| compound | symmetry | system | theory | quadrupole splitting ΔEQ of Ir [mm/s] | zz component of the Ir electric-field-gradient tensor in its principal axis system [×10²¹ V/m²] | (Vxx − Vyy)/Vzz at the Ir site |
|---|---|---|---|---|---|---|
| Tb6IrBr10 | P-1 | 193Ir Mössbauer parameters | r2SCAN+rVV10 | 7.69 | 49.8 | 0.09 |